{"compound": "ruthenium", "space_group": "No. 194", "system": "pure shear stress on the (11-20) plane in the [0001] direction", "method": "RPBE", "remark": "the same calculation in r2SCAN missed its lab check; in r2SCAN an instability sets in before the peak", "ideal shear strength (ISS) taken as the first peak in true stress [GPa]": 19.1}
{"compound": "zinc selenide", "space_group": "No. 216", "system": "pure shear stress on the (111) plane in the [1-10] direction", "method": "RPBE", "remark": "the same calculation in r2SCAN missed its lab check", "ideal shear strength (ISS) taken as the first peak in true stress [GPa]": 4.63}
{"compound": "beryllium oxide", "space_group": "No. 186", "system": "wurtzite phase, under pure shear stress on the (0001) plane in the [2-1-10] direction", "method": "HSE06 on r2SCAN geometries", "remark": "the same calculation in r2SCAN missed its lab check", "theoretical shear strength estimated at the r2SCAN peak-stress strain [GPa]": 28.1}